Computed values

## Cu$_3$PdTi$_8$ in P4/mmm
r2SCAN results
optical dielectric constant (real part, 633 nm): -3.1
imaginary part of the dielectric function at 633 nm: 32

## Y8CN3S3 in R-3m
r2SCAN results
σ$_{abs}$/V for a small spherical nanoparticle in water at λ = 400–700 nm: 18 μm²/μm³
σ$_{abs}$/V for a small spherical nanoparticle in water at λ = 700–1350 nm: 18 μm²/μm³

## Hf$_2$TaZn in P4/mmm
r2SCAN results
mean atomic volume: 19.2 Å3/atom

## HfFeRuAl in F-43m
r2SCAN results
absolute local spin moment on Fe including SOC: 1.84 Bohr magnetons

## Fe$_2$MgO$_8$P$_2$ in C2/c
r2SCAN+U results
mean atoms-in-molecules (AIM) basin volume for Mg: 5.1 Å^3
mean atoms-in-molecules (AIM) basin volume for Fe: 10.7 Å^3
mean atoms-in-molecules (AIM) basin volume for P: 2.7 Å^3
mean atoms-in-molecules (AIM) basin volume for O: 14.7 Å^3

## GdBi2O4F in P4/mmm
r2SCAN results
formation energy: -2.30 eV/atom

## SrZn2Sb2 in P-3m1
r2SCAN+rVV10 results
stiffness coefficient c$_{11}$: 99.6 GPa
stiffness coefficient c$_{12}$: 30.5 GPa
stiffness coefficient c$_{13}$: 27.0 GPa
stiffness coefficient c$_{33}$: 83.4 GPa
stiffness coefficient c$_{44}$: 6.5 GPa
stiffness coefficient c$_{14}$: 2.6 GPa

## AuLiS$_2$Sr in P2/c
r2SCAN results
effective mass of electrons: 0.48 m_e

## O$_6$Pb$_2$PuSr in C2/m
r2SCAN+U results
E_above_hull: 89 meV atom⁻¹
ρ: 8.15 g/cm^3

## V5W5Cr2 in C2/m
r2SCAN results
optical dielectric constant (real part, 633 nm): 0.81
imaginary part of the dielectric function at 633 nm: 27

## Cr$_2$O$_8$Rb$_3$Tl in P-3m1
r2SCAN results
mean atomic volume: 19.0 Å3/atom

## Co$_3$Ge$_2$Sr in P6$_3$/mmc
r2SCAN results
ρ × λ (worst axis): 108 ×10⁻¹⁶ Ω m²